We ran r2SCAN+rVV10 on rhombohedral CmI3 (R-3) and found that its E_f is -1.52 eV per atom.
When tetragonal ordered ZnSn0.5Ge0.5As2 (I-4) is calculated with r2SCAN, the E_f is -0.24 eV per atom.
We ran r2SCAN on a randomly mixed alloy of Ni0.492Al0.508 (Fm-3m) and found that its E_f is -0.38 eV per atom.
We ran r2SCAN+rVV10 on a randomly mixed alloy of SnS0.5Se0.5 (Pnma) and found that its E_f is -0.50 eV per atom.
When α-HgS is calculated with r2SCAN+rVV10, the E_f is -0.24 eV per atom. Measurements on it find a formation enthalpy of -0.302 eV/atom (298 K, red form).
We ran r2SCAN+rVV10 on CdSe6Br2 (C2/m) and found that its E_f is -0.31 eV per atom.
When a randomly mixed alloy of Cr0.5Nb1.5B3 (Cmcm) is calculated with r2SCAN, the E_f is -0.67 eV per atom.
We ran r2SCAN on a random alloy of Fe0.5Zr0.5Pt3 (Pm-3m) and found that its E_f is -0.70 eV per atom.
We ran r2SCAN+U on hexagonal MnSrO3 (P6_3/mmc) and found that its E_f is -2.55 eV per atom.
When a randomly mixed alloy of Al3NiC3 (R-3m) is calculated with r2SCAN, the E_f is 0.14 eV per atom.
We ran r2SCAN on orthorhombic RuSb (Pnma) and found that its E_f is -0.15 eV per atom.
When a randomly mixed alloy of Hf2Si0.5Ni0.5 (I4/mcm) is calculated with r2SCAN, the E_f is -0.51 eV per atom.
We ran r2SCAN+rVV10 on a randomly mixed alloy of Se0.75Fe0.25O2 (P4_2/mbc) (remark: The cell didn't keep the structure that is given, since its atoms moved up to 1.6 Å from their sites, the atoms of one kind of site moved 0.96 Å together and it was strained by 8%, so its values are those of a distorted form) and found that its E_f is -0.82 eV per atom.
When orthorhombic Er2SrS4 (Pnma) is calculated with r2SCAN, the E_f is -2.47 eV per atom.
When monoclinic AgPdBa4 (C2/c) is calculated with r2SCAN+rVV10, the E_f is -0.24 eV per atom.
When a randomly mixed alloy of Nb0.5V0.5Al3 (I4/mmm) is calculated with r2SCAN, the E_f is -0.40 eV per atom.
We ran r2SCAN on tetragonal Lu2Ge2O7 and found that its E_f is -2.82 eV per atom.
When a random alloy of Ir0.75Pt0.25Ge (Pnma) is calculated with r2SCAN, the E_f is -0.40 eV per atom.
We ran r2SCAN on a random alloy of Ni0.746Co0.254 (Fm-3m) and found that its E_f is 0.00 eV per atom.
When a randomly mixed alloy of Ti0.625V0.375O2 (Pbca) is calculated with r2SCAN, the E_f is -3.05 eV per atom.
We ran r2SCAN+rVV10 on rhombohedral AuYTe2 (R3m) and found that its E_f is -1.00 eV per atom.
We ran r2SCAN on a randomly mixed alloy of Fe3.75V1.25SiB2 (I4/mcm) and found that its E_f is -0.35 eV per atom.
When a randomly mixed alloy of PtTe1.48Se0.52 (P-3m1) is calculated with r2SCAN+rVV10, the E_f is -0.41 eV per atom.
We ran r2SCAN+U on a randomly mixed alloy of Gd0.875Ca0.125TiO3 (Pnma) and found that its E_f is -3.54 eV per atom.
We ran r2SCAN+rVV10 on monoclinic Cd2HgS3 (Cc) and found that its E_f is -0.59 eV per atom.
We ran r2SCAN on orthorhombic Ti2Ca3O7 (Cmc2_1) and found that its E_f is -3.40 eV per atom. When it is measured, the formation enthalpy is -3950.5 kJ/mol (298 K).
We ran r2SCAN+rVV10 on tetragonal ZnAg2SiTe4 (I-4) and found that its E_f is -0.20 eV per atom.
We ran r2SCAN+U on a randomly mixed alloy of LaV0.875Ti0.125O3 (Pnma) and found that its E_f is -3.31 eV per atom.
We ran r2SCAN+rVV10 on PuTe3 (Cmcm) and found that its E_f is -0.96 eV per atom.
When a random alloy of Ge0.976Hf0.024O2 (P42/mnm) is calculated with r2SCAN, the E_f is -1.85 eV per atom.
When triclinic C13H12Cl2N4OPb (P-1) is calculated with r2SCAN+rVV10, the E_f is -0.17 eV per atom.
We ran r2SCAN+U on a randomly mixed alloy of LaV0.625Y0.375O3 (Pnma) and found that its E_f is -3.45 eV per atom.